1. LiHgSeI (R3m, No. 160): r2SCAN-L electron band mass 0.07 m_0